Task: estimate the DFT-PBEsol result for the Ta_V defect in VMoN2 [P-6m2] (1-in-9 replacement).
Answer: substitutional energy 0.42 eV

Task: estimate the SevenNet-0 (machine-learned potential) result for the F_O defect (site 1 of 4) in Sc2PbZrO6 [Pmn21] (1-in-24 replacement).
Answer: substitutional energy -0.04 eV

Q: What does DFT-PBEsol give for the Sn_Sb defect in CsRbCd2Sb2 [P-3m1] (1-in-8 replacement)?
A: The substitutional energy is 0.99 eV.

Q: What does PET-OMat-S+D3(BJ) (machine-learned potential) give for the Cd_Ga defect (site 4 of 6) in Ga2PSb [P1] (1-in-12 replacement)?
A: The substitutional energy is 0.86 eV.